First-principles data

According to r²SCAN, the Lu-Ag-Sn compound LuAgSn (P-62m) has a real permittivity ε′ at 633 nm of 11 and an imaginary part of the dielectric function at 633 nm of 20.

At the r²SCAN level, the francium ytterbium iodide Fr2YbI4 (I4/mmm) shows a r2SCAN band gap without spin-orbit coupling of 1.06 eV.

At the r²SCAN level, CSc5Se4 (I4/m) shows an elastic stiffness C11 of 148 GPa, an elastic stiffness C12 of 41.2 GPa, an elastic stiffness C13 of 32.7 GPa, an elastic stiffness C33 of 205 GPa, an elastic stiffness C44 of 50.0 GPa and an elastic stiffness C66 of 44.7 GPa.

At the r²SCAN level, the Sr-Mg-In compound Sr5MgIn4 (P4/mmm) shows a volume per atom of 34 Å3/atom.

According to r2SCAN+U+rVV10, the potassium vanadium bromide K3VBr6 (R-3c) has a maximum sphere-projected spin moment of 1.85 μ_B, a splitting between spin-up and spin-down bands averaged over the top 1 eV of filled states of 0.004 eV, a mean spin-splitting energy over the first 1 eV of the unoccupied bands of 0.00 eV and an altermagnetic stabilisation energy, min E_other − min E_AM of 0.2 meV per magnetic atom.

According to r2SCAN+rVV10, Ba2CuAg3Sb4 (P-4m2) has a reflection dip wavelength λ_dip of 710 nm and a dip reflectance of 28 %.

According to r²SCAN, the scandium ruthenium rhodium silicide ScRuRhSi (F-43m) (remark: metallic, and in good metals electrons carry most of the heat) has a ratio of bulk to shear moduli (K/G) of 1.96, a longitudinal elastic wave velocity (v_l) of 6.61 km/s, a transverse sound velocity of 3.65 km/s, an average speed of sound of 4.06 km/s, a θ_D of 501 K and a minimum lattice thermal conductivity κ_min of 1.3 W m-1 K-1.

According to r²SCAN, the iridium copper cadmium hydride IrCuCdH6 (C2) has a 5d orbital population per Ir atom (occupied states) of 8.1, a normalized first moment of the occupied Ir 5d projected density of states about the VBM of -3.56 eV, a 3d orbital population per Cu atom (occupied states) of 9.8, a normalized first moment of the occupied Cu 3d projected density of states about the VBM of -1.93 eV, a 4d orbital population per Cd atom (occupied states) of 10 and a normalized first moment of the occupied Cd 4d projected density of states about the VBM of -8.80 eV.